Crystal & Symmetry & System & Functional & Remark & Result \\
\hline
NaAuO2 (sodium gold oxide) & Cmcm, no. 63 & - & HSE06 & - & formation energy -0.69 eV/atom \\
MoPd3 intermetallic & I4/mmm, no. 139 & - & HSE06 & - & formation energy -0.06 eV/atom \\
Mg6Zn2N (magnesium zinc nitride) & P4/mmm, no. 123 & - & HSE06 & - & density of states within about 0.2 eV of the Fermi level 0.243 states/eV per atom \\
N2OZr2 & I4/mmm, no. 139 & - & PBEsol on HSE06 bands with spin–orbit coupling & - & hole mobility at 300 K (in the basal plane) 107.7 cm²/(V s); hole mobility at 300 K (along c) 0.784 cm²/(V s); hole mobility at 300 K (in the strained plane, on average) 107.7 cm²/(V s); hole mobility at 300 K (normal to the strained plane) 0.784 cm²/(V s) \\
GaIn3P3Sb & R3m, no. 160 & fixed In3GaAs3Sb cell & HSE06 & - & calculated band gap 0.25 eV \\
NbPd2 intermetallic & Immm, no. 71 & -3% equibiaxial strain in (100), other strain components zero & HSE06 & - & density of states within about 0.2 eV of the Fermi level 0.444 states/eV per atom; mean Fermi velocity 6.923 10⁵ m/s; energy relative to the unstrained cell 47.38 meV/atom; mean in-plane stress, positive in tension -17.87 GPa \\
TlMgYCl6 (thallium magnesium yttrium chloride) & P312, no. 149 & - & HSE06 & - & lowest optical phonon at the zone centre (negative if imaginary) 34.71 cm⁻¹ \\
AsCoTe & Pmn21, no. 31 & - & LDA & - & density of states within about 0.2 eV of the Fermi level 0.304 states/eV per atom \\
AsBa2Cl & R-3m, no. 166 & - & PBEsol & doubtful & hole mass (harmonic mean over directions) 1.160 m_e \\
CSe & Pnma, no. 62 & - & vdW-DF2 & without LO-TO splitting & highest zone-center phonon frequency 986 cm-1 \\
ZnReO3 (zinc rhenium oxide) & R-3, no. 148 & - & GW (G0W0@r2SCAN) & - & calculated smallest direct gap 1.287 eV \\
TaW2Nb intermetallic & Immm, no. 71 & - & r2SCAN+D3(BJ)-ATM+SOC & - & volume 16.6 Å³/atom \\
Pb5Se4Te & C2/m & - & LDA & - & volume 28.0 Å³/atom \\
Al2AsGaP2 & P3m1, no. 156 & [11-20] axis strained uniaxially by -1% & PET-OMAD-S (machine-learned potential) & - & energy relative to the unstrained cell 0.771 meV/atom; uniaxial stress, positive in tension -1.146 GPa \\
Hf2NiGa3 intermetallic & R-3m, no. 166 & - & HSE06 & - & lowest optical phonon at the zone centre (negative if imaginary) 90.33 cm⁻¹ \\
scheelite GeHfO4 & - & - & r2SCAN & without LO-TO splitting & highest zone-center phonon frequency 800 cm-1 \\